DFT results

gaseous SeH(NH2), name: amidohydridoselenium; ωB97M-V//ωB97X-D3(BJ); Se 4p contribution to the hole orbital after ionisation without geometry relaxation 96 %; root-mean-square orbital radius r_rms of the electron removed by vertical ionization 1.4 Å
4H-carborundum, O_C–Oᵢ center, 4H polytype, charge +1, spin 1/2, on the hexagonal site of C, about Cs symmetry, nucleus: C with 4 Si at 1.87 to 1.89 Å, 1.89 Å from the atom with the most spin; HSE06 (remark: this charge is never the stable one); ¹³C hyperfine tensor eigenvalue with the smallest absolute value 29.6 MHz; A(¹³C) principal value (second largest in magnitude) 30.2 MHz; ¹³C hyperfine principal value Azz (largest in magnitude) 46.4 MHz; core-polarization contribution to the ¹³C isotropic hyperfine coupling constant -4.29 MHz
reaction 1/5 Mo3Si(s) + MoBr4(g) → 8/5 MoBr2(s) + 1/5 SiBr4(g); rev-vdW-DF2 (remark: this method missed its lab check, putting depositions too far uphill); E_elec(products) − E_elec(reactants) -2.24 eV; reaction Gibbs energy at 200 °C with all gaseous species at partial pressures of 1 bar -1.24 eV; reaction Gibbs energy at 300 °C with all gaseous species at partial pressures of 1 bar -1.04 eV; reaction Gibbs energy at 400 °C with all gaseous species at partial pressures of 1 bar -0.85 eV
Ni diffusion along the Σ5 (001) twist grain boundary in fcc Cu; GGA-PBEsol (remark: the same calculation in r2SCAN missed its lab check; may depend on the cell's width); activation energy Q for diffusion parallel to [310], incl. any defect formation 1.04 eV; activation energy Q for diffusion parallel to [1̄30], incl. any defect formation 1.04 eV; activation energy in the easiest direction minus the bulk value -1.34 eV; activation energy in the easiest direction minus the bulk value, plus the segregation energy -1.32 eV